r2SCAN+rVV10 predicts that Al<sub>2</sub>CdS<sub>4</sub>(0001) (space group P-3m1) has a VBM depth below vacuum of 5.3 eV.